Computed values

Within r²SCAN, K3PbIrO6 (space group R-3c, rhombohedral) is found to have a shear modulus of 28.7 GPa, a Young's modulus of 72.6 GPa, a Poisson ratio of 0.26, a density of 5.67 g/cm³, a hydrostatic bulk modulus of 46.8 GPa and a universal anisotropy index of 1.6.

Mn2Co2Pd2GaAl (space group P-4m2, tetragonal) was studied in r²SCAN, where its shear modulus equals 76.7 GPa, its Young's modulus equals 198 GPa, its Poisson ratio equals 0.29, its density equals 8.43 g/cm³, its hydrostatic bulk modulus equals 159 GPa and its universal anisotropy index equals 1.1.